Calculated properties

- Ge, Ru on a lattice site, spin state with total moment 0 μB for defect charge 0 and 1 μB for defect charge -1: HISS (remark: the carrier changes its orbital on the way; such barriers missed their lab check, and real ones can be far lower) Marcus activation energy for electron capture by the defect in charge state 0 0.00 eV, Marcus barrier for valence-band hole capture by the -1 charge state 0.78 eV
- beta-Ga2O3, vacancy–vacancy defect pair (V_O–V_O), O sites with 3 Ga ligands, mean bond length 1.91 Å, and 3 Ga ligands, mean bond length 1.87 Å, net spin moment 0 μB when the charge is +2 and 1 μB when it is +1: HSE06 (remark: one charge is never the lowest (negative U); the host also self-traps holes; from an extrapolated curve; such barriers missed their lab check, and real ones can be far lower) Marcus barrier for valence-band hole capture by the +1 charge state 0.93 eV
- Si, As–Se defect pair (As_Si–Se_Si), spin state with total moment 0 μB for defect charge +1 and 1 μB for defect charge 0: HSE06 (remark: such barriers missed their lab check, and real ones can be far lower) Marcus activation energy for electron capture by the defect in charge state +1 0.08 eV
- β-Si3N4, Ge substitutional on N, 3-coordinate N site, mean N–Si bond length 1.73 Å, spin-only moments 0 μB (charge +1) and 1 μB (charge 0): DD-r2SCAN (remark: one charge is never the lowest (negative U); other motions may carry the capture; such barriers missed their lab check, and real ones can be far lower) Marcus barrier for valence-band hole capture by the 0 charge state 1.37 eV
- alpha-Al2O3 [No. 167], Se substitutional on O, spin state with total moment 0 μB for defect charge +2 and 1 μB for defect charge +1: HISS (remark: one charge is never the lowest (negative U); a lower electronic state was found; one vibration describes it poorly; such barriers missed their lab check, and real ones can be far lower) Marcus activation energy for electron capture by the defect in charge state +2 1.25 eV, classical hole-capture energy barrier from the crossing of the configuration-coordinate curves, initial charge +1 0.09 eV, Marcus barrier for valence-band hole capture by the +1 charge state 0.01 eV
- GaN, N vacancy, spin state with total moment 0 μB for defect charge +3 and 1 μB for defect charge +2: HSE06 (remark: one charge is never the lowest (negative U); such barriers missed their lab check, and real ones can be far lower) Marcus activation energy for electron capture by the defect in charge state +3 0.93 eV, classical hole-capture energy barrier from the crossing of the configuration-coordinate curves, initial charge +2 0.04 eV, Marcus barrier for valence-band hole capture by the +2 charge state 0.05 eV
- HfO2 [Pca21], Ta on Hf's site, net spin 0 μB at charge +1 and 1 μB at charge 0: r²SCAN (remark: such barriers missed their lab check, and real ones can be far lower) Marcus activation energy for electron capture by the defect in charge state +1 0.01 eV
- InP, P vacancy, spin state with total moment 1 μB for defect charge +2 and 0 μB for defect charge +1: DD-r2SCAN (remark: one charge is never the lowest (negative U); one vibration describes it poorly; other motions may carry the capture; from an extrapolated curve; such barriers missed their lab check, and real ones can be far lower) Marcus activation energy for electron capture by the defect in charge state +2 0.22 eV
- low quartz (SiO2), Sc substitutional on Si, spin magnetic moments of 2 and 1 μB in charge states +1 and 0, respectively, metastable in charge state +1: r²SCAN (remark: the same atoms are lower as another defect; one charge would lose its carrier to a band; from an extrapolated curve; such barriers missed their lab check, and real ones can be far lower) Marcus barrier for valence-band hole capture by the 0 charge state 0.19 eV
- 4H-SiC [No. 186], F substitutional on C, C_k site, net magnetic moment 1 μB when the charge is +2 and 0 μB when it is +1: r²SCAN (remark: one charge is never the lowest (negative U); other motions may carry the capture; such barriers missed their lab check, and real ones can be far lower) Marcus activation energy for electron capture by the defect in charge state +2 0.39 eV
- AlN, C substitutional on N, spin state with total moment 1 μB for defect charge 0 and 0 μB for defect charge -1: HSE06 (remark: this level is far from its measurements; such barriers missed their lab check, and real ones can be far lower) Marcus barrier for valence-band hole capture by the -1 charge state 0.25 eV
- zinc-blende SiGe [No. 216], Mn interstitial, chemically ordered alloy, total spin moment of 5 μ_B in the +2 charge state and 4 μ_B in the +1 charge state: DD-r2SCAN (remark: such barriers missed their lab check, and real ones can be far lower) Marcus activation energy for electron capture by the defect in charge state +2 1.55 eV, classical hole-capture energy barrier from the crossing of the configuration-coordinate curves, initial charge +1 0.11 eV, Marcus barrier for valence-band hole capture by the +1 charge state 0.11 eV